| crystal | space group | method | VB1–VB2 splitting [eV] |
|---|---|---|---|
| Zn2HfO4 | C2/m | r²SCAN | 0.03 |
| KNa3Zr2Se6 | C2/m | r2SCAN+rVV10 | 0.03 |
| C26H18I2N2Pd | P-1 | r2SCAN+rVV10 | 0.02 |
| C6H15N3O7 | C2/c | r2SCAN+rVV10 | 0.00 |
| beta-CsBiS2 | - | r2SCAN+rVV10 | 0.00 |
| AgIn2PSe2 | I-4m2 | r2SCAN+rVV10 | 0.00 |
| C13H8Br2O | Ccc2 | r2SCAN+rVV10 | 0.00 |
| SnCO3 | Pnma | r²SCAN | 0.00 |
| Ba2SrV2O8 | R-3m | r²SCAN | 0.00 |
| Rb3SmV2O8 | P-3m1 | r²SCAN | 0.00 |
| Cs2Pt(CO3)2 | C2/m | r²SCAN | 0.50 |
| C12H8Br2O4S2 | C2/c | r2SCAN+rVV10 | 0.14 |
| FrCeCl5 | Immm | r2SCAN+U | 0.14 |
| KAg3ZrS4 | P-43m | r2SCAN+rVV10 | 0.00 |
| SrAl4S7 | Pmn2_1 | r²SCAN | 0.00 |
| Rb5I3Br2 | C2/m | r2SCAN+rVV10 | 0.00 |
| Ba2PaIrO6 | Fm-3m | r²SCAN | 0.00 |
| Fr2LiTlF6 | Fm-3m | r²SCAN | 0.00 |
| RbBaAs | Pnma | r2SCAN+rVV10 | 0.00 |
| Cu6NbVTe8 | P-42m | r2SCAN+rVV10 | 0.00 |
| TbDyCl3 | C2/m | r2SCAN+rVV10 | 0.20 |
| K2TeBr2Cl4 | I4/m | r2SCAN+rVV10 | 1.20 |
| RbLi2CuSe2 | I4/mmm | r2SCAN+rVV10 | 0.00 |
| K3SbTe4 | I-43m | r2SCAN+rVV10 | 0.00 |
| CaPdO3 | P6_322 | r²SCAN | 0.00 |
| RbAsF6 | R-3m | r²SCAN | 0.00 |
| Ba4N2ClF | R-3m | r2SCAN+rVV10 | 0.01 |
| K2NaTlF6 | Fm-3m | r²SCAN | 0.00 |
| K2SeBr6 | Fm-3m | r2SCAN+rVV10 | 0.00 |
| C2H8N10O4 | P21/c | r2SCAN+rVV10 | 0.00 |
| TlTbTe2 | R-3m | r2SCAN+rVV10 | 0.91 |
| cubic carnegieite NaAlSiO4 | - | r²SCAN | 0.00 |